{"formula": "ZrTeS4", "sg": "C2/m", "xc": "GLLB-SC", "directional harmonic mean hole mass ⟨1/m_h*⟩⁻¹ [m0]": 0.366}
{"formula": "HgZn2Te3", "sg": "#44", "xc": "MGGAC", "directional harmonic mean hole mass ⟨1/m_h*⟩⁻¹ [m0]": 0.291}
{"formula": "ordered Ba0.5Ca0.5F2", "sg": "#36", "xc": "vdW-DF-C09", "remark": "doubtful", "directional harmonic mean hole mass ⟨1/m_h*⟩⁻¹ [m0]": 4.149}
{"formula": "Mg2Zn4SSe2Te3", "sg": "#6", "xc": "r²SCAN+D4", "remark": "doubtful", "directional harmonic mean hole mass ⟨1/m_h*⟩⁻¹ [m0]": 0.338}
{"formula": "Na2YScSe4", "sg": "P2/m", "xc": "r²SCAN+D3(BJ)", "directional harmonic mean hole mass ⟨1/m_h*⟩⁻¹ [m0]": 0.439}
{"formula": "Ca4ZnSe5", "sg": "#119", "xc": "PBEsol+U", "directional harmonic mean hole mass ⟨1/m_h*⟩⁻¹ [m0]": 1.556}
{"formula": "SrCa3Cl4Br4", "sg": "#8", "xc": "r²SCAN", "remark": "doubtful", "directional harmonic mean hole mass ⟨1/m_h*⟩⁻¹ [m0]": 1.663}
{"formula": "Ag4PbSiS6", "sg": "#8", "xc": "mBJ", "directional harmonic mean hole mass ⟨1/m_h*⟩⁻¹ [m0]": 1.373}
{"formula": "Ca8N4Se", "sg": "#216", "xc": "r²SCAN", "remark": "doubtful", "directional harmonic mean hole mass ⟨1/m_h*⟩⁻¹ [m0]": 1.216}
{"formula": "Al4P2AsSb", "sg": "#38", "xc": "GGA-PBEsol", "directional harmonic mean hole mass ⟨1/m_h*⟩⁻¹ [m0]": 0.259, "G_VRH [GPa]": 38.96, "modulus of elasticity (Hill average) [GPa]": 99.12, "VRH Poisson's ratio": 0.272, "H_V (empirical estimate) [GPa]": 5.883}
{"formula": "RbNiSbF6", "sg": "#143", "xc": "r²SCAN", "remark": "doubtful", "directional harmonic mean hole mass ⟨1/m_h*⟩⁻¹ [m0]": 6.196}
{"formula": "SnHgS2", "sg": "#160", "xc": "r²SCAN", "directional harmonic mean hole mass ⟨1/m_h*⟩⁻¹ [m0]": 0.754}
{"formula": "CsAgCaH4", "sg": "#107", "xc": "PBEsol+D3(BJ)", "directional harmonic mean hole mass ⟨1/m_h*⟩⁻¹ [m0]": 0.565}
{"formula": "ordered Zn0.8Cd0.2S", "sg": "#119", "xc": "TASK", "directional harmonic mean hole mass ⟨1/m_h*⟩⁻¹ [m0]": 0.489}
{"formula": "CsRb2Au3Sb2", "sg": "#166", "xc": "LDA", "remark": "doubtful", "directional harmonic mean hole mass ⟨1/m_h*⟩⁻¹ [m0]": 0.311}
{"formula": "LaLuInF7", "sg": "Amm2", "xc": "r²SCAN+rVV10", "remark": "doubtful", "directional harmonic mean hole mass ⟨1/m_h*⟩⁻¹ [m0]": 4.341}